Calculated properties

AgScO₂ (R3̄m) / GGA-PBEsol / volume: 16 Å³ per atom
MgScAu₂Si₂ (P6̄m2) / LDA / formation energy: -0.7 eV per atom
MgCdSSe (P6₃mc) / PET-OMat-S (machine-learned potential) / volume: 26 Å³ per atom
AlScZr2 (Pmm2) / LDA / density of states within about 0.2 eV of the Fermi level: 1.098 states/eV per atom / mean Fermi velocity: 2.477 10⁵ m/s
VTaCN (P31m) / PET-OMat-S (machine-learned potential) / shear modulus (Hill average): 146.9 GPa / Young's modulus (Hill average): 374.0 GPa / elastic constant C11: 444.2 GPa / elastic constant C12: 205.3 GPa / elastic constant C13: 142.0 GPa / elastic constant C33: 613.9 GPa
ZrSnO₄ (Cmmm) / HSE / volume: 12 Å³ per atom
NbAu₄ (I4/m) / GGA-PBEsol / elastic constant C33: 216.5 GPa / elastic constant C44: 43.13 GPa / Poisson's ratio (Hill average): 0.420 / longitudinal speed of sound in a polycrystal: 3.672 km/s / transverse speed of sound in a polycrystal: 1.360 km/s / elastic Debye temperature: 179.0 K
CsNa₂As (R3̄m) / GGA-PBEsol / shear modulus (Hill average): 9.52 GPa / Young's modulus (Hill average): 22.92 GPa / elastic constant C11: 46.72 GPa / elastic constant C12: 11.25 GPa / elastic constant C13: 1.66 GPa / elastic constant C33: 14.77 GPa
alpha-SnS / MACE-MPA-0 (machine-learned potential) / lowest optical phonon at the zone centre (negative if imaginary): 28.26 cm⁻¹
GaAl₄N₂As₃ (I4̄m2) / r²SCAN / density: 4.243 g/cm³ / mean distance to the nearest neighbour: 2.163 Å / lattice constant a: 3.665 Å / lattice constant c: 25.08 Å / mean distance from the As site to its 4 nearest neighbours: 2.376 Å
Sc₂SiGe (Amm2) / r²SCAN / lowest optical phonon at the zone centre (negative if imaginary): 152.9 cm⁻¹
In₂AlN₃ (Pm) / SevenNet-0 (machine-learned potential) / volume: 14 Å³ per atom
InGaYP₃ (P6₃mc) / r²SCAN / mean electron effective mass: 0.12 electron masses
SnPtS₂Se₂ (C2/m) / evGW@r2SCAN / theoretical band gap: 1.4 eV
SrInGeH (P3m1) / GGA-PBEsol / formation energy: -0.4 eV per atom
Zn4SSe2Te (I-4) / TPSSh / theoretical band gap: 2.2 eV
LuInS₂ (R3m) / r²SCAN / volume: 25 Å³ per atom
Sr₂LuWO₆ (C2/m), +4.5% shear, axes [100] and [010] / r²SCAN / mean distance to the nearest neighbour: 2.103 Å / shortest distance from Lu to its first shell of neighbours: 2.171 Å / longest distance from Lu to its first shell of neighbours: 2.192 Å
2H-MoTe₂, +1% uniaxial deformation along [112̄0] / r2SCAN+rVV10 / lattice constant a: 3.549 Å / lattice constant c: 14.18 Å / density: 7.497 g/cm³ / mean distance to the nearest neighbour: 2.721 Å / shortest distance from Mo to its first shell of neighbours: 2.721 Å / longest distance from Mo to its first shell of neighbours: 2.729 Å [observed: unstrained MoTe2 (hexagonal, P63/mmc): density = 7.78 g/cm³ (powder, theoretical density from lattice constants); unstrained MoTe2 (trigonal prismatic coordination, P63/mmc): a = 3.517 Å]
Sc2ZrZn6 (P6/mmm) / MACE-MPA-0 (machine-learned potential) / shear modulus (Hill average): 52.49 GPa / Young's modulus (Hill average): 128.5 GPa / elastic constant C11: 179.1 GPa / elastic constant C12: 45.30 GPa / elastic constant C13: 43.40 GPa / elastic constant C33: 101.3 GPa
Zn₅OSe₄ (I4̄m2) / optB86b-vdW / mean electron effective mass: 0.08 electron masses
Mg₂SeTe (I4̄2d), (100) plane strained biaxially by +0.75% / HSE / theoretical band gap: 3.2 eV
CaCuO₂ (P4/mmm) / rev-vdW-DF2 / volume: 12 Å³ per atom
AuSbF₆ (R3̄) / HSE / volume: 19 Å³ per atom